formula	symmetry	method	formation energy [eV/atom]
Au4Ga3Hf4In	P-43m	r²SCAN	-0.55
RaS2	C2/c	AM05	-1.31
Mo2Si4TiV	Pmm2	GGA-PBEsol	-0.41
AlGeSc	Cmcm	HSE06	-0.65